r2SCAN+rVV10 gives Rb3LiNp3Se8 in R-3m a mean Bader basin volume (Rb) of 29.3 Å³, a mean Bader basin volume (Li) of 4.3 Å³, a mean Bader basin volume (Np) of 20.4 Å³ and a mean Bader basin volume (Se) of 39.0 Å³.

r²SCAN gives Zn5CuNi in P4/mmm, tetragonal a quadrupole coupling size (Cu) of 6.01 MHz and a highest NQR line (Cu) of 3.01 MHz.

r2SCAN+U+rVV10 gives VTlCs2Br6 in Fm-3m, cubic a net moment of 0.00 μB per atom.

r²SCAN gives KSnCO7P in P21, monoclinic an energy of formation of -2.01 eV per atom.